Simulation summary

* GaF2(H2O)–OGa(OH)2(H2O) + H2O (aqueous Ga–O cleavage, Ga2O3 cluster model), 3 further explicit waters, in pure water, hydrolysis: r2SCAN-D4/SMD//B3LYP-D4 (remark: this method missed its lab check; includes the metal's uptake of water; the metal may hold too few waters; forms with a further bridge, which can be much lower, were left out) Gibbs energy of the reactant complex relative to the separated reactants (25 °C) -39.1 kJ/mol, Gibbs energy of the transition state relative to the separated reactants (Ga-O breaks, 25 °C) -3.8 kJ/mol, Gibbs energy of the product complex relative to the separated reactants (25 °C) -23.7 kJ/mol
* breaking of the Si-O bond in a cluster model of SiO2, Si(OSiH3)(OH)F-OSiH3, on reaction with H3PO4 in the aqueous phase, 3 further explicit waters, etchant at 1 mol/L, associative path: ωB97M-V/C-PCM//B3LYP-D4 (remark: this method missed its lab check) Gibbs energy of the reactant complex relative to the separated reactants (25 °C) 13.2 kJ/mol, Gibbs energy of the first intermediate relative to the separated reactants (adduct, 25 °C) 42.7 kJ/mol, Gibbs energy of the second transition state relative to the separated reactants (H transfer, 25 °C) 58.7 kJ/mol, Gibbs energy of the second intermediate relative to the separated reactants (adduct, 25 °C) 54.9 kJ/mol, Gibbs energy of the third transition state relative to the separated reactants (Si-O breaks, 25 °C) 56.8 kJ/mol, Gibbs energy of the product complex relative to the separated reactants (25 °C) 27.3 kJ/mol
* aqueous-phase Si-N cleavage by HF + AcOH in Si(NH2)3-N(SiH3)2 (SiN cluster model), 3 further explicit waters, etchant at 1 mol/L, its parts already together, associative path: PBE0-D3(BJ)/SMD//B3LYP-D4 (remark: this method missed its lab check) Gibbs energy of the reactant complex relative to the separated reactants (25 °C) -10.7 kJ/mol, Gibbs energy of the first transition state relative to the separated reactants (Si-F forms, 25 °C) 6.5 kJ/mol, Gibbs energy of the first intermediate relative to the separated reactants (adduct, 25 °C) -47.9 kJ/mol, Gibbs energy of the second intermediate relative to the separated reactants (adduct, 25 °C) -61.2 kJ/mol, Gibbs energy of the third transition state relative to the separated reactants (Si-O forms, 25 °C) -30.7 kJ/mol, Gibbs energy of the third intermediate relative to the separated reactants (adduct, 25 °C) -48.2 kJ/mol
* aqueous-phase Si–Cl bond breaking induced by the HF2⁻ ion in SiH(SiH3)2–Cl (model cluster for halogen-etched silicon), 3 further explicit waters, etchant at 1 mol/L, associative path: LC-ωPBE-D3(BJ)/SMD//B3LYP-D4 (remark: this method missed its lab check) Gibbs energy of the reactant complex relative to the separated reactants (25 °C) 24.8 kJ/mol, Gibbs energy of the intermediate relative to the separated reactants (adduct, 25 °C) 2.5 kJ/mol, Gibbs energy of the product complex relative to the separated reactants (25 °C) -17.2 kJ/mol
* the aqueous cleavage of the Ge-S bond of Ge(OH)3-SGeH3 (a cluster model of sulfur-passivated germanium) by acid hydrolysis with H3O⁺, 3 further explicit waters, etchant at 1 mol/L, associative path: ωB97M-V/SMD//B3LYP-D4 (remark: this method missed its lab check; probably too high, as the hydronium must stay beside the bond) Gibbs energy of the reactant complex relative to the separated reactants (25 °C) 26.9 kJ/mol, Gibbs energy of the first transition state relative to the separated reactants (Ge-O forms and 2 H transfers, 25 °C) 104.0 kJ/mol, Gibbs energy of the intermediate relative to the separated reactants (adduct, 25 °C) 84.3 kJ/mol, Gibbs energy of the second transition state relative to the separated reactants (Ge-S breaks and H transfer, 25 °C) 88.7 kJ/mol, Gibbs energy of the product complex relative to the separated reactants (25 °C) 56.0 kJ/mol
* aqueous Si-Ge scission with OH⁻ as the etching species (SiF3-GeH3 cluster for SiGe), 3 further explicit waters, etchant at 1 mol/L, associative path: DLPNO-CCSD(T)/CBS//B3LYP-D4 plus ωB97M-V/SMD solvation (remark: this method missed its lab check) Gibbs energy of the reactant complex relative to the separated reactants (25 °C) 35.1 kJ/mol, Gibbs energy of the first intermediate relative to the separated reactants (adduct, 25 °C) 27.0 kJ/mol, Gibbs energy of the second intermediate relative to the separated reactants (adduct, 25 °C) -64.3 kJ/mol, Gibbs energy of the third transition state relative to the separated reactants (Si-Ge breaks, 25 °C) -17.4 kJ/mol, Gibbs energy of the third intermediate relative to the separated reactants (with the bond broken and a new group on the center, 25 °C) -36.7 kJ/mol, Gibbs energy of the fourth intermediate relative to the separated reactants (with the bond broken and a new group on the center, 25 °C) -40.7 kJ/mol
* HF2⁻-induced splitting of the Si–N bond of the water-solvated silicon nitride cluster Si(OH)3-N(SiH3)2, 3 further explicit waters, etchant at 1 mol/L, associative path: PBE0-D3(BJ)/SMD//B3LYP-D4 (remark: this method missed its lab check) Gibbs energy of the reactant complex relative to the separated reactants (25 °C) 6.5 kJ/mol, Gibbs energy of the first transition state relative to the separated reactants (Si-F forms, 25 °C) 57.4 kJ/mol, Gibbs energy of the first intermediate relative to the separated reactants (adduct, 25 °C) 33.3 kJ/mol, Gibbs energy of the second transition state relative to the separated reactants (H transfer, 25 °C) 65.4 kJ/mol, Gibbs energy of the second intermediate relative to the separated reactants (adduct, 25 °C) 28.5 kJ/mol, Gibbs energy of the third transition state relative to the separated reactants (Si-N breaks, 25 °C) 31.5 kJ/mol
* Ge-O bond breaking by HF(aq) plus H3O⁺(aq) in GeO2 modeled as a Ge(OH)3-OGe(OH)3 cluster, 3 further explicit waters, etchant at 1 mol/L, its parts already together, associative path: LC-ωPBE-D3(BJ)/SMD//B3LYP-D4 (remark: this method missed its lab check) Gibbs energy of the reactant complex relative to the separated reactants (25 °C) 23.6 kJ/mol, Gibbs energy of the first transition state relative to the separated reactants (Ge-F forms, 25 °C) 39.8 kJ/mol, Gibbs energy of the first intermediate relative to the separated reactants (adduct, 25 °C) 25.4 kJ/mol, Gibbs energy of the second intermediate relative to the separated reactants (adduct, 25 °C) 15.2 kJ/mol, Gibbs energy of the third transition state relative to the separated reactants (Ge-O breaks, 25 °C) 32.0 kJ/mol, Gibbs energy of the product complex relative to the separated reactants (25 °C) 26.6 kJ/mol
* the aqueous oxidation of the Ge-Ge bond of Ge(OH)3-GeH3 (a cluster model of germanium) by H2O2, 3 further explicit waters, etchant at 1 mol/L, multistep oxidation: ωB97M-V/SMD//B3LYP-D4 (remark: this method missed its lab check) Gibbs energy of the reactant complex relative to the separated reactants (25 °C) 21.5 kJ/mol, Gibbs energy of the intermediate relative to the separated reactants (adduct, 25 °C) 84.7 kJ/mol, Gibbs energy of the second transition state relative to the separated reactants (Ge-O forms, Ge-Ge breaks and O-O breaks, 25 °C) 125.1 kJ/mol, Gibbs energy of the product complex relative to the separated reactants (25 °C) -347.2 kJ/mol
* Ge–H bond cleavage by F⁻ in the germanium cluster model GeH(GeH3)2–H in aqueous solution, 3 further explicit waters, etchant at 1 mol/L, direct path with no adduct: PBE0-D3(BJ)/SMD//B3LYP-D4 (remark: this method missed its lab check) Gibbs energy of the reactant complex relative to the separated reactants (25 °C) 32.7 kJ/mol, Gibbs energy of the transition state relative to the separated reactants (Ge-F forms, Ge-H breaks and H transfer, 25 °C) 166.8 kJ/mol, Gibbs energy of the product complex relative to the separated reactants (25 °C) 68.3 kJ/mol
* aqueous etching reaction in which HF acts with H3PO4 to split the Si–N bond of SiF3-N(SiH3)2 (a model cluster for Si3N4), 3 further explicit waters, etchant at 1 mol/L, its parts already together, associative path: r2SCAN-D4/SMD//B3LYP-D4 (remark: this method missed its lab check) Gibbs energy of the reactant complex relative to the separated reactants (25 °C) 30.4 kJ/mol, Gibbs energy of the first transition state relative to the separated reactants (Si-F forms and H transfer, 25 °C) 29.2 kJ/mol, Gibbs energy of the first intermediate relative to the separated reactants (adduct, 25 °C) 1.6 kJ/mol, Gibbs energy of the second transition state relative to the separated reactants (2 H transfers, 25 °C) 19.1 kJ/mol, Gibbs energy of the second intermediate relative to the separated reactants (adduct, 25 °C) 4.2 kJ/mol, Gibbs energy of the third transition state relative to the separated reactants (Si-O forms, 25 °C) 13.0 kJ/mol
* aqueous Si-O scission with H2F3⁻ as the etching species (SiF3-OSiH3 cluster for SiO2), 3 further explicit waters, etchant at 1 mol/L, associative path: LC-ωPBE-D3(BJ)/SMD//B3LYP-D4 (remark: this method missed its lab check) Gibbs energy of the reactant complex relative to the separated reactants (25 °C) 30.0 kJ/mol, Gibbs energy of the first transition state relative to the separated reactants (Si-F forms, 25 °C) 33.7 kJ/mol, Gibbs energy of the first intermediate relative to the separated reactants (adduct, 25 °C) -16.7 kJ/mol, Gibbs energy of the second transition state relative to the separated reactants (Si-F forms and 3 H transfers, 25 °C) 11.3 kJ/mol, Gibbs energy of the second intermediate relative to the separated reactants (adduct, 25 °C) -24.8 kJ/mol, Gibbs energy of the third intermediate relative to the separated reactants (adduct, 25 °C) -26.1 kJ/mol
* Si(OSiH3)2(OH)–OSiH3 + H2O (aqueous Si–O cleavage, SiO2 cluster model), 3 further explicit waters, in pure water, associative path: LC-ωPBE-D3(BJ)/SMD//B3LYP-D4 (remark: this method missed its lab check) Gibbs energy of the reactant complex relative to the separated reactants (25 °C) 17.6 kJ/mol, Gibbs energy of the first transition state relative to the separated reactants (Si-O forms, 25 °C) 60.3 kJ/mol, Gibbs energy of the first intermediate relative to the separated reactants (adduct, 25 °C) 53.2 kJ/mol, Gibbs energy of the second intermediate relative to the separated reactants (adduct, 25 °C) 82.1 kJ/mol, Gibbs energy of the third intermediate relative to the separated reactants (adduct, 25 °C) 71.5 kJ/mol, Gibbs energy of the fourth transition state relative to the separated reactants (Si-O breaks, 25 °C) 79.6 kJ/mol
* HF2⁻-induced splitting of the Si–Si linkage in SiH(SiH3)2-SiH3 (a molecular model of silicon) in water with NH4⁺ present, 3 further explicit waters, etchant at 1 mol/L, its parts already together, associative path: r2SCAN-D4/SMD//B3LYP-D4 (remark: this method missed its lab check) Gibbs energy of the reactant complex relative to the separated reactants (25 °C) 27.8 kJ/mol, Gibbs energy of the first transition state relative to the separated reactants (Si-F forms, 25 °C) 86.8 kJ/mol, Gibbs energy of the intermediate relative to the separated reactants (adduct, 25 °C) 71.7 kJ/mol, Gibbs energy of the second transition state relative to the separated reactants (Si-Si breaks and 2 H transfers, 25 °C) 120.6 kJ/mol, Gibbs energy of the product complex relative to the separated reactants (25 °C) -26.2 kJ/mol
* HF2⁻-induced splitting of the Si–N bond of the water-solvated silicon nitride cluster SiF3-NHSi(OH)3, 3 further explicit waters, etchant at 1 mol/L, associative path: LC-ωPBE-D3(BJ)/SMD//B3LYP-D4 (remark: this method missed its lab check) Gibbs energy of the reactant complex relative to the separated reactants (25 °C) 13.2 kJ/mol, Gibbs energy of the first intermediate relative to the separated reactants (adduct, 25 °C) -17.5 kJ/mol, Gibbs energy of the second transition state relative to the separated reactants (H transfer, 25 °C) 3.7 kJ/mol, Gibbs energy of the second intermediate relative to the separated reactants (adduct, 25 °C) -19.0 kJ/mol, Gibbs energy of the third transition state relative to the separated reactants (Si-O forms, 25 °C) -9.3 kJ/mol, Gibbs energy of the third intermediate relative to the separated reactants (adduct, 25 °C) -58.8 kJ/mol
* the aqueous cleavage of the Si-O bond of SiF2-O in the ring SiF2O(SiH2O)3 (a cluster model of SiO2) by HF2⁻, 3 further explicit waters, etchant at 1 mol/L, associative path: LC-ωPBE-D3(BJ)/SMD//B3LYP-D4 (remark: this method missed its lab check) Gibbs energy of the reactant complex relative to the separated reactants (25 °C) 23.8 kJ/mol, Gibbs energy of the first transition state relative to the separated reactants (Si-F forms, 25 °C) 31.5 kJ/mol, Gibbs energy of the first intermediate relative to the separated reactants (adduct, 25 °C) -1.9 kJ/mol, Gibbs energy of the second transition state relative to the separated reactants (Si-F forms and 2 H transfers, 25 °C) 25.6 kJ/mol, Gibbs energy of the second intermediate relative to the separated reactants (adduct, 25 °C) 3.1 kJ/mol, Gibbs energy of the third intermediate relative to the separated reactants (adduct, 25 °C) -3.4 kJ/mol